{"compound": "zinc-blende Sn0.5Ge0.5", "system": "(110) surface plane, 11.0 Å slab, dangling bonds saturated with H", "method": "DFT-PBE", "surface formation energy with respect to the bulk and H2 molecules [J/m2]": 0.395}
{"compound": "diamond-cubic Ge", "space_group": "Fd-3m", "system": "(001) surface, 10.0 Å film, hydrogen-capped", "method": "DFT-PBEsol", "surface formation energy with respect to the bulk and H2 molecules [J/m2]": 0.602}